- CaF2 in Fm-3m, La on Ca's site next to Y on Ca's site: hybrid DFT (HSE06) (remark: the host may rearrange around La_Ca–Y_Ca(-1)) net spin moment at charge -1 1 μB
- pyrochlore Lu₂O₇Ru₂ (100), terminated by half a plane of Lu₂Ru₂, with O beneath: DFT (r2SCAN) surface formation energy 2.2 J/m2
- Ge₃Pr₂Zn₆ in P6̄2m, No. 189, V_Ge⁰, in the germanium-rich limit: DFT (r2SCAN) E_f (unrelaxed) 2.39 eV
- kyanite (Al₂O₅Si), Si_Al, most favourable growth environment for this defect, position 2i, (x, y, z) = (0.04, 0.32, 0.3): r2SCAN with HSE06 band edges charge-state +1 formation energy (E_F at the VB maximum) -3.13 eV, charge-state -1 formation energy (E_F at the VB maximum) 10.60 eV
- FeGa₂Hf₆ (0001) in P6̄2m, No. 189, terminated by half a plane of Hf₃Fe, with Hf₃Ga₂ beneath: DFT (r2SCAN) surface formation energy 2.1 J/m2
- ordered zinc blende GeSi, migration of the Hf interstitial, q = +1, unpaired electrons: 3: hybrid DFT (HSE06) (remark: If the spin changes on the way, to 1 unpaired electrons, the barrier in r2SCAN could be as low as 1.88 eV; If the spin changes on the way, to 1 unpaired electrons, the barrier in HSE06 could be as low as 1.95 eV) E_m (3D) 2.25 eV
- BaGeO₆Te in P312, No. 149, F_O: hybrid DFT (HSE06) (remark: further charges may be stable) transition level ε(+1/−1) measured from the VBM 3.74 eV, transition level ε(+1/−1) measured down from the CBM 1.28 eV
- alpha-quartz silicon(IV) oxide in P3₂21, No. 154, Ga_Si–Hᵢ: DFT (r2SCAN) metastable transition level ε(0/−1) measured from the VBM 6.31 eV, metastable transition level ε(−1/−2) measured from the VBM 4.87 eV
- AlGaInSb₃ in Imm2, No. 44, Hᵢ, Δμ at the growth limit of lowest defect ΔH_f: r2SCAN+rVV10 with HSE06 band edges charge-state +1 formation energy (E_F at the VB maximum) 1.44 eV, charge-state 0 formation energy (E_F at the VB maximum) 2.19 eV, charge-state -1 formation energy (E_F at the VB maximum) 2.26 eV
- InScSe₃Zn (010) in Cmcm, No. 63, terminated by half a plane of In, with 2 Se beneath, from the bulk band edges: hybrid DFT (HSE06) electron affinity χ 2.8 eV
- NASICON-type rubidium zirconium phosphate, Al_Zr, Δμ at the growth limit of lowest defect ΔH_f: r2SCAN with HSE06 band edges (remark: further charges may be stable) charge-state 0 formation energy (E_F at the VB maximum) 1.88 eV, charge-state -1 formation energy (E_F at the VB maximum) 3.61 eV
- tetragonal moly disilicide, isolated P solute atom: DFT (r2SCAN) (remark: it replaces Si) enthalpy of solution at saturation 0.46 eV, solute relaxation volume -0.6 Å³ per solute atom
- C₂CoSc (111) in P4/nmm, No. 129, C-terminated, with ScC beneath: DFT (r2SCAN) shift of the outer C atoms toward the vacuum, relative to the slab midplane -0.33 angstrom
- BaCuTe₃Y in Cmcm, No. 63, Y_Ba: r2SCAN+rVV10 with HSE06 band edges transition level ε(+1/0) measured from the VBM 1.13 eV, transition level ε(+1/0) measured down from the CBM 0.03 eV
- GaIrS in Pmn21, (011) surface, ending in half a plane of S over Ga, from the bulk band edges: hybrid DFT (HSE06) ionization energy 5.4 eV
- strontium magnesium tungstate (111) in Fm3̄m, No. 225, terminated by half a plane of Mg, with SrO₃ beneath: DFT (r2SCAN) calculated E_g(surface) 3.08 eV